Calculated properties

Formula  Space group  Functional  Remark  Result
In4Sb3Se  I-42m  r2SCAN+SOC  -  density of states N(E) averaged over approximately E_F ± 0.4 eV 0.291 states/eV per atom
MgZn2SbAs  C2/m  DFT (LDA)  -  density of states N(E) averaged over approximately E_F ± 0.4 eV 0.153 states/eV per atom
BiCo₄In₄Sb₃  P4̄3m, No. 215  DFT (r2SCAN)  -  density of states N(E) averaged over approximately E_F ± 0.4 eV 0.745 states/eV per atom
TiNb2Al9  Fmmm  DFT (r2SCAN)  -  density of states N(E) averaged over approximately E_F ± 0.4 eV 0.266 states/eV per atom; maximum phonon frequency at Γ (simulation cell) 385.4 cm^-1; excess enthalpy over a mechanical mixture of I4/mmm TiAl₃ and I4/mmm NbAl₃ 1.969 meV per atom
AgY₃  P4/mmm, No. 123  MS-B86bl  -  density of states N(E) averaged over approximately E_F ± 0.4 eV 1.404 states/eV per atom
HfTi5N6  P4/mmm  DFT (r2SCAN)  -  density of states N(E) averaged over approximately E_F ± 0.4 eV 0.386 states/eV per atom
Au₃Cu₃Ga₂  Fmmm, No. 69  hybrid DFT (HSE06)  doubtful: it relaxed to a cell whose proportions differ from the given one's by over 8%  density of states N(E) averaged over approximately E_F ± 0.4 eV 0.233 states/eV per atom; maximum phonon frequency at Γ (simulation cell) 190.6 cm^-1; excess enthalpy over a mechanical mixture of Pm3̄m Cu₃Ga and Pm3̄m Au₃Ga -37.44 meV per atom
Ca2ZnNi2  C2/m  r2SCAN+rVV10  -  density of states N(E) averaged over approximately E_F ± 0.4 eV 0.527 states/eV per atom